half-Heusler BiNiY(100) slab, terminated by half a plane of Ni over YBi, from the bulk band edges by HSE06 → ionization potential 3.61 eV
IrY2O6(011) slab in P21/c, terminated by O over Y, O and O, from the bulk band edges by r2SCAN → ionization potential 5.30 eV
BaAs2 in Pc, (011) surface, ending in As over Ba, from the bulk band edges by r2SCAN+rVV10 → ionization potential 3.79 eV
indium tellurate (In2TeO6) in P321, (11-20) surface, terminated by In over 4 O, from the bulk band edges by r2SCAN → ionization potential 6.95 eV
cesium neodymium tetraphosphate (CsNdP4O12) in P21, (100) surface, terminated by O over O and P, from the bulk band edges by HSE06 (remark: 4f levels left out) → ionization potential 9.34 eV
SnMnAgS4(001) slab in Imma, terminated by Ag over 2 S, from the bulk band edges by HSE06 → ionization potential 6.00 eV
stannite-type copper iron tin selenide(110) slab, terminated by Se over 2 Cu, from the bulk band edges by r2SCAN → ionization potential 5.45 eV
AgCuSr2As2(11-24) slab in P-6m2, terminated by AgCuSr2As2 over AgCuSr2As2, from the bulk band edges by HSE06 → ionization potential 3.21 eV
Sr4IrO6 in R-3c, (01-12) surface, ending in half a plane of Sr over O, from the bulk band edges by r2SCAN (remark: The ionisation energy lies outside the usual range, so it may be wrong) → ionization potential 1.08 eV
TaO2 in P21/c, (100) surface, ending in O over Ta, from the bulk band edges by r2SCAN → ionization potential 4.37 eV
ScKO2(10-14) slab in R-3m, terminated by O over KSc, from the bulk band edges by r2SCAN → ionization potential 4.28 eV
LiMo2SbO8 in C2/c, (001) surface, ending in half a plane of LiO2 over O, from the bulk band edges by r2SCAN → ionization potential 7.53 eV
Ba3SrS4 in P4/mmm, (001) surface, ending in BaS over BaS and BaS, from the bulk band edges by HSE06 → ionization potential 4.87 eV
CrPuO3 in Pnma, (100) surface, ending in 2 O over Pu, from the bulk band edges by r2SCAN → ionization potential 3.69 eV
MnWO4 in P2/c, (010) surface, ending in 2 O over Mn, from the bulk band edges by r2SCAN+U → ionization potential 5.96 eV
Cu4SnP10 in R3m, (02-21) surface, ending in half a plane of P over Sn, 3 P and CuP3, from the bulk band edges by r2SCAN → ionization potential 5.16 eV